compound & space group & functional & result \\
\hline
Li2HgRhF8 & Cmmm & r²SCAN shifted to the HSE06 gap & RI (long-wavelength limit) 1.70; high-frequency relative permittivity 2.90; n(589 nm) 1.72; optical birefringence (λ → ∞) 0.158; birefringence Δn at 589 nm 0.383; direct optical absorption onset E$_{onset}$ at 1 μm⁻¹ 2.03 eV \\
Na$_{3}$YC$_{3}$O$_{9}$ & Ama2 & r²SCAN shifted to the HSE06 gap & RI (long-wavelength limit) 1.59; high-frequency relative permittivity 2.53; n(589 nm) 1.61; optical birefringence (λ → ∞) 0.061; birefringence Δn at 589 nm 0.064; V-number 60 \\
SrTlF$_{3}$ & R3c & r²SCAN shifted to the HSE06 gap & RI (long-wavelength limit) 1.66; high-frequency relative permittivity 2.75; n(589 nm) 1.69; optical birefringence (λ → ∞) 0.010; birefringence Δn at 589 nm 0.012; V-number 34 \\
AlRbCs$_{2}$Cl$_{6}$ & Fm$\bar{3}$m & r²SCAN+rVV10 shifted to the HSE06 gap & RI (long-wavelength limit) 1.65; high-frequency relative permittivity 2.74; n(589 nm) 1.67; V-number 50; direct optical absorption onset E$_{onset}$ at 1 μm⁻¹ 6.67 eV; theoretical absorption onset relative to the band gap 0.45 eV \\
AlGaO$_{3}$ & R32 & r²SCAN shifted to the HSE06 gap & RI (long-wavelength limit) 1.81; high-frequency relative permittivity 3.28; n(589 nm) 1.83; optical birefringence (λ → ∞) 0.026; birefringence Δn at 589 nm 0.027; V-number 67 \\
CsPuTe2 & R-3m & r²SCAN+rVV10 shifted to the HSE06 gap & RI (long-wavelength limit) 2.39; high-frequency relative permittivity 5.71; n(589 nm) 2.79; optical birefringence (λ → ∞) 0.223; birefringence Δn at 589 nm 0.573; direct optical absorption onset E$_{onset}$ at 1 μm⁻¹ 2.10 eV \\
GdCaLiSe$_{3}$ & C2/m & r²SCAN shifted to the HSE06 gap & RI (long-wavelength limit) 2.45; high-frequency relative permittivity 6.02; n(589 nm) 2.66; optical birefringence (λ → ∞) 0.052; birefringence Δn at 589 nm 0.069; direct optical absorption onset E$_{onset}$ at 1 μm⁻¹ 2.46 eV \\
KCe(SO4)2 & P-1 & r²SCAN+U shifted to the HSE06 gap & RI (long-wavelength limit) 1.62; high-frequency relative permittivity 2.63; n(589 nm) 1.63; optical birefringence (λ → ∞) 0.031; birefringence Δn at 589 nm 0.033; V-number 88 \\
RaCrAs$_{2}$O$_{8}$ & C2/m & r²SCAN+U shifted to the HSE06 gap & RI (long-wavelength limit) 1.93; high-frequency relative permittivity 3.72; n(589 nm) 2.03; optical birefringence (λ → ∞) 0.182; birefringence Δn at 589 nm 0.323; direct optical absorption onset E$_{onset}$ at 1 μm⁻¹ 2.46 eV \\
MoCu$_{2}$RbBr$_{8}$ & P$\bar{1}$ & r²SCAN+U+rVV10 shifted to the HSE06 gap & RI (long-wavelength limit) 2.15; high-frequency relative permittivity 4.62; n(589 nm) 2.06; optical birefringence (λ → ∞) 0.405; birefringence Δn at 589 nm 0.666; direct optical absorption onset E$_{onset}$ at 1 μm⁻¹ 1.36 eV \\
K5CrO4F2 & Amm2 & r²SCAN+U shifted to the HSE06 gap & RI (long-wavelength limit) 1.59; high-frequency relative permittivity 2.52; n(589 nm) 1.61; optical birefringence (λ → ∞) 0.011; birefringence Δn at 589 nm 0.017; direct optical absorption onset E$_{onset}$ at 1 μm⁻¹ 3.95 eV \\
Zn$_{2}$FeP$_{2}$O$_{8}$ & P$\bar{1}$ & r²SCAN+U shifted to the HSE06 gap & RI (long-wavelength limit) 1.69; high-frequency relative permittivity 2.84; n(589 nm) 1.70; optical birefringence (λ → ∞) 0.008; birefringence Δn at 589 nm 0.008; V-number 56 \\
Rb$_{3}$ErP$_{2}$O$_{8}$ & P$\bar{3}$m1 & r²SCAN shifted to the HSE06 gap & RI (long-wavelength limit) 1.62; high-frequency relative permittivity 2.62; n(589 nm) 1.63; optical birefringence (λ → ∞) 0.011; birefringence Δn at 589 nm 0.011; V-number 69 \\
PaDySe$_{4}$ & C2/m & r²SCAN+rVV10 shifted to the HSE06 gap & RI (long-wavelength limit) 2.59; high-frequency relative permittivity 6.71; n(589 nm) 2.92; optical birefringence (λ → ∞) 0.365; birefringence Δn at 589 nm 0.563; direct optical absorption onset E$_{onset}$ at 1 μm⁻¹ 2.23 eV \\
Bi$_{2}$AgSbS$_{5}$ & Cmc2$_{1}$ & r²SCAN+rVV10 shifted to the HSE06 gap & RI (long-wavelength limit) 3.42; high-frequency relative permittivity 11.7; n(589 nm) 4.20; optical birefringence (λ → ∞) 0.325; birefringence Δn at 589 nm 0.840; direct optical absorption onset E$_{onset}$ at 1 μm⁻¹ 1.17 eV \\
NiTiP$_{2}$O$_{8}$ & R3 & r²SCAN+U shifted to the HSE06 gap & RI (long-wavelength limit) 1.85; high-frequency relative permittivity 3.41; n(589 nm) 1.90; optical birefringence (λ → ∞) 0.021; birefringence Δn at 589 nm 0.019; V-number 22 \\